Computed values

HISS gives monoclinic Hf₅ScN₆ (C2/m) a density of electronic states g(E) within roughly 0.4 eV on either side of the Fermi level of 0.247 states/eV per atom.
PBEsol gives Ir4NbSn7 (Amm2) (middle pair) a density of electronic states g(E) within roughly 0.4 eV on either side of the Fermi level of 0.392 states/eV per atom.
optB88-vdW gives tetragonal Ni₉HfSi₂ (P4/mmm) a density of electronic states g(E) within roughly 0.4 eV on either side of the Fermi level of 0.564 states/eV per atom.
TM gives Y2CuTe (P21/m) a density of electronic states g(E) within roughly 0.4 eV on either side of the Fermi level of 0.718 states/eV per atom.
r2SCAN+D3(BJ) gives a neutral native rhodium interstitial in hexagonal Rh₃HfGe₂ (P6₃/mmc) (36-atom cell) a density of electronic states g(E) within roughly 0.4 eV on either side of the Fermi level of 0.355 states/eV per atom.
r2SCAN predicts that a neutral Pd vacancy (next to 1 Co and 11 Pd) in CoPd8 (I4/mmm) (27-atom cell) has a density of electronic states g(E) within roughly 0.4 eV on either side of the Fermi level of 1.067 states/eV per atom, a spin polarization ratio near the Fermi energy of -29.56 % and a largest atomic spin magnetic moment of 2.390 Bohr magnetons.
PBEsol predicts that a neutral platinum antisite on the germanium site in cubic Pt₇Ge (Fm3̄m) (32-atom cell) has a density of electronic states g(E) within roughly 0.4 eV on either side of the Fermi level of 1.160 states/eV per atom.
r2SCAN+rVV10 gives gold on the chromium site in cubic Laves phase Cr₂Ta (1 in 16) a density of electronic states g(E) within roughly 0.4 eV on either side of the Fermi level of 0.915 states/eV per atom.